compound  symmetry  case  theory  remark  dopant acceptor level above the valence-band top [eV]  defect's deepest level, from the nearer band edge [eV]
Be7H4Te5  #1  substitutional Sb impurity at the Te site  r2SCAN+rVV10, against HSE06's band edges  -  0.84  0.84
Hf3SnO7  #29  substitutional Sc impurity at the Hf site  a hydrogen-like model (on r2SCAN+rVV10's band mass)  a hydrogen-like estimate  0.06  0.06
Li2Ag4Be3Ge3S12  #7  substitutional Ga impurity at the Ge site  r2SCAN, against HSE06's band edges  -  0.47  0.47
Tl4AlBr3Cl4  P63  S on Cl's site  r2SCAN+rVV10, against HSE06's band edges  -  1.07  1.07
Mg2SnSiN4  #7  substitutional Li impurity at the Mg site  r2SCAN, against HSE06's band edges  -  0.98  0.98
LiMg3AlTe5  #21  substitutional Na impurity at the Mg site  r2SCAN, against HSE06's band edges  -  0.86  0.86
Sr9O8S  #164  substitutional Rb impurity at the Sr site  a hydrogen-like model (on r2SCAN's band mass)  a hydrogen-like estimate  0.08  0.08
Rb5Li4CuMg2Zn3TeS9  #44  substitutional P impurity at the S site  r2SCAN+rVV10, against HSE06's band edges  -  0.39  0.39
YRh3O6  #19  substitutional Sr impurity at the Y site  r2SCAN, against HSE06's band edges  -  0.43  0.43
La3Bi5O8I4Cl4  #35  substitutional Pb impurity at the Bi site  r2SCAN+rVV10, against HSE06's band edges  -  0.16  0.16
chalcopyrite CuAlS2  I-42d  Be on Al's site  r2SCAN+rVV10, against HSE06's band edges  -  0.12  0.12
Sr2RhTaO6  P21/c  Na on Sr's site  r2SCAN, against HSE06's band edges  -  0.40  0.40
wurtzite magnesium telluride  #186  substitutional Li impurity at the Mg site  r2SCAN+rVV10, against HSE06's band edges  -  0.75  0.75
Ba2PtZrO6  #225  substitutional K impurity at the Ba site  r2SCAN+rVV10, against HSE06's band edges  -  0.42  0.42
Ag3TaS4  #215  substitutional Hf impurity at the Ta site  r2SCAN, against HSE06's band edges  -  0.21  0.21
NaTl2NbO4  Pmn21  N on O's site  r2SCAN+rVV10, against HSE06's band edges  relaxed again to a b axis 10% shorter than its try's  1.22  1.22
MgAu2HfO4  #13  substitutional N impurity at the O site  a hydrogen-like model (on r2SCAN's band mass)  a hydrogen-like estimate  0.04  0.04
wurtzite AlP  P63mc  Mg on Al's site  a hydrogen-like model (on r2SCAN's band mass)  a hydrogen-like estimate  0.13  0.13
Tl3PbAl7S13  R3c  P on S's site  r2SCAN, against HSE06's band edges  -  1.03  1.03
Ba3Al4O9  #182  substitutional Be impurity at the Al site  r2SCAN, against HSE06's band edges  -  1.75  1.75
ZnAl8As6Se4  C222  Be on Al's site  r2SCAN+rVV10, against HSE06's band edges  -  0.40  0.40
YRhO3  #62  substitutional Sr impurity at the Y site  r2SCAN, against HSE06's band edges  -  0.32  0.32
Cs2MgZn2Te4  #72  substitutional Cu impurity at the Zn site  r2SCAN, against HSE06's band edges  -  1.30  1.30
LiZnI3  #1  substitutional Te impurity at the I site  r2SCAN+rVV10, against HSE06's band edges  -  0.89  0.89